First-principles data

tetragonal AlGaAu2Sr (No. 129) by r2SCAN -> n(Al 3p) per atom summed over filled states 2.5, Al 3p-band center vs. E_F (occupied states) -3.05 eV